Simulation summary

ordered Sn1.25Ge0.75Pb in P3m1 / DFT-PBEsol / cell volume per atom 33.4 Å3/atom
cubic gallium antimonide / TPSS / cell volume per atom 29.4 Å3/atom
inverse spinel magnesium orthotitanate in Imma / DFT-PBE / cell volume per atom 11.0 Å3/atom
BAlN2 in Pmn21 / SevenNet-l3i5 (machine-learned potential) / cell volume per atom 8.1 Å3/atom